Crystal & Space group & System & Method & E_ads(H) from HSE06+D4 [eV] \\
\hline
Co₂Sr₃O₆ & R-3c & (11-23) facet & the study of adsorption in HSE06+D4 (starting from r2SCAN's structures) & -2.26 \\